Calculated properties

When the Hᵢ defect in θ-Al₂O₃ (C2/m) (charge -1, Cs symmetry, local vibrational mode: the 3rd highest of 3, a bend or wag of H across its bonds to Al and Al) is calculated with PBEsol at r²SCAN's lattice, the mode frequency (harmonic) is 1164 cm⁻¹.
We ran GGA-PBEsol on the band of the Ga-O stretch of O bonded to Ga and Si (mixed with the Si-O stretch of O bonded to Ga and Si; symmetric Si-C stretch of CH3 bonded to Si; one mode per cell) at the reacting site after the step O-H* + SiMe3(NMe2) → O-SiMe3* + HNMe2 on a-InGaZnO₄ (6.9 OH/nm²) (A_cell = 1.2 nm²) (remark: not checked against measurements; one small patch, and a learned potential made the glass; the product may have lower forms) and found that its absolute IR intensity A per cell (E-field perpendicular to the surface) is 7.0 km/mol.